r²SCAN+rVV10 predicts that γ-InSe (R3m) doped with N on 3.12% of the Se sites (5.3×10²⁰ cm⁻³) (bulk layered crystal, periodic array of neutral dopants, site beside 3 In (in its layer's upper half, along z), at the undoped r2SCAN+rVV10 lattice, site symmetry 3m) (remark: not checked against measurements; another form is close in energy, and other methods may prefer it) has an in-plane lattice strain (⊥ c) on relaxing the cell of -0.352 %, a relative change in lattice parameter per unit dopant concentration of -7.06 Å3 and a calculated strain-induced band-gap shift (dopant lattice strain only) of 0.031 eV.